Simulation summary

| compound | space group | case | functional | E_surf [J/m2] |
|---|---|---|---|---|
| IrTe₃ (iridium telluride) | Pnnm, No. 58 | (011) slab | r2SCAN+rVV10 | 0.77 |
| Sc₃ZnO (scandium zinc oxide) | Pm3̄m, No. 221 | (110) slab | DFT (PBEsol) | 1.74 |
| Zr4Pd2N | Fd-3m | (331) surface | DFT (r2SCAN) | 2.06 |
| AgCu₂TaTe₄ (silver copper tantalum telluride) | P4̄2m, No. 111 | (201) slab | r2SCAN+rVV10 | 0.64 |